First-principles data

| Formula | Space group | Functional | Remark | E_f [eV/atom] | measured |
|---|---|---|---|---|---|
| Os2PO5 | I4_1/amd, No. 141 | PBEsol | - | -0.92 | - |
| Sn3PdBa | I4mm, No. 107 | SevenNet-l3i5 (machine-learned potential) | - | -0.64 | - |
| SnIr3Ca2 | R-3m, No. 166 | rMS-RPBEl | - | -0.36 | - |
| VNi3Si2 | P-6m2 | MACE-MPA-0 (machine-learned potential) | - | -0.32 | - |
| Mn2Au5Sb | I4/mmm, No. 139 | PBEsol | - | 0.03 | - |
| SrPd2Si2 | P4/nmm | MS-B86bl | - | -0.69 | - |
| AlIn6P3As4 | R3m, No. 160 | r2SCAN | - | -0.14 | - |
| YLiBr4 | P2/m, No. 10 | r2SCAN+D3(BJ) | - | -2.20 | - |
| MgPb4S3Se2 | R3m | r2SCAN | - | -0.70 | - |
| GaIn5Sb3As3 | Cm, No. 8 | LDA | - | -0.14 | - |
| ZnCuSrAs2 | C2, No. 5 | vdW-DF2 | doubtful: it includes the strain energy of another functional's geometry | -0.44 | - |
| AlZnMg2 | Amm2, No. 38 | r2SCAN | - | -0.03 | - |
| Cu2VSc8 | C2/m, No. 12 | MACE-MPA-0 (machine-learned potential) | - | -0.04 | - |
| cubic molybdenum monocarbide | Fm-3m, No. 225 | PBEsol | - | 0.07 | MoC (simple hexagonal, P-6m2): formation enthalpy = -8.4 kJ/mol (298 K) |
| BaCsTeF | P4/nmm, No. 129 | r2SCAN | - | -2.38 | - |
| Ga4Ba3Ge2 | C2/m, No. 12 | r2SCAN | - | -0.64 | - |
| InMoO4 | P-3m1, No. 164 | PBEsol | - | -1.81 | - |
| ZnLaGe | P6_3/mmc, No. 194 | optB86b-vdW | - | -0.73 | - |
| PbAs | P6_3/mmc, No. 194 | PET-OMat-S (machine-learned potential) | doubtful: it includes the strain energy of another functional's geometry | 0.12 | - |
| In2Au2Cu | P-3m1, No. 164 | PET-OMat-S (machine-learned potential) | - | -0.13 | - |
| ZrNa2Cs2Se4 | C222, No. 21 | PBEsol | - | -1.23 | - |
| HgIrTe4 | P2/m, No. 10 | rev-vdW-DF2 | doubtful: it includes the strain energy of another functional's geometry | -0.09 | - |
| NbYCN | P-6m2, No. 187 | r2SCAN | - | -1.08 | - |
| NbRu2VN4 | P3m1, No. 156 | PET-OMat-S (machine-learned potential) | - | -0.20 | - |